DFT results

Within OFR2, Sb_Si in C2SiTi2W (space group P63/mmc) (1 of 8 replaced) (remark: doubtful: it includes the strain energy of another functional's geometry) is found to have a substitution energy of 0.6 eV.

In_Ga (10-fold site) in Ga3RuY (space group Pm-3m) (1 of 18 replaced) was studied in r²SCAN, where its lattice parameter along the a axis equals 6.417 Å, its average nearest-neighbor distance at the 10-coordinate dopant site equals 2.887 Å and its ΔV/V (per-atom volumes) equals 1.324 %.

Hg2STe2Zn (space group P3m1) was studied in GGA-PBEsol, where its compression modulus equals 49 GPa.

A neutral In-on-Rh antisite (site 1 of 3) in Ca2Rh4InGa3 (space group P-4m2) (30-atom cell) was studied in HSE, where its DOS near EF (about ±0.4 eV) equals 0.342 states/eV per atom.